First-principles data

When a lone iridium adatom at an A step on Ir(111) whose edge has titanium in every second site is calculated with transition-state theory on r2SCAN+rVV10 (remark: this method missed its lab check on barriers; the added element's arrangement is assumed), the single-path rate of adatom descent at the step via the hopping mechanism at 25 °C is 0.0079 s⁻¹, the single-path rate of adatom descent at the step via the hopping mechanism at 100 °C is 6.5 s⁻¹, the single-path rate of adatom descent at the step via the hopping mechanism at 250 °C is 14000 s⁻¹ and the single-path rate of adatom descent at the step via the hopping mechanism at 400 °C is 960000 s⁻¹.

When a single adsorbed Ru atom at a B step on Ru(0001) with a triangular microfacet and an ordered Mg in every third edge site is calculated with transition-state theory on RPBE with PBEsol's prefactor (remark: the same calculation in r2SCAN+rVV10 missed its lab check on barriers; the adatom is metastable, as it's lower once it enters or rearranges the surface; functionals disagree on its spin; the added element's arrangement is assumed), the single-path rate of adatom descent at the step via the hopping mechanism at 25 °C is 0.22 s⁻¹, the single-path rate of adatom descent at the step via the hopping mechanism at 100 °C is 97 s⁻¹, the single-path rate of adatom descent at the step via the hopping mechanism at 250 °C is 98000 s⁻¹ and the single-path rate of adatom descent at the step via the hopping mechanism at 400 °C is 4.6e+06 s⁻¹.

When a single Cu adatom at a close-packed step on Cu(100) is calculated with transition-state theory on RPBE with r2SCAN+rVV10's prefactor (remark: the same calculation in r2SCAN+rVV10 missed its lab check on barriers), the single-path rate of adatom descent at the step via the hopping mechanism at 25 °C is 11 s⁻¹, the single-path rate of adatom descent at the step via the hopping mechanism at 100 °C is 2300 s⁻¹, the single-path rate of adatom descent at the step via the hopping mechanism at 250 °C is 1e+06 s⁻¹ and the single-path rate of adatom descent at the step via the hopping mechanism at 400 °C is 3e+07 s⁻¹.

When a single Al adatom at a B-type step on Al(111) is calculated with transition-state theory on r2SCAN+rVV10 (remark: this method missed its lab check on barriers), the single-path rate of adatom descent at the step via the hopping mechanism at 25 °C is 3.4e+09 s⁻¹, the single-path rate of adatom descent at the step via the hopping mechanism at 100 °C is 1.2e+10 s⁻¹ and the single-path rate of adatom descent at the step via the hopping mechanism at 250 °C is 5.4e+10 s⁻¹.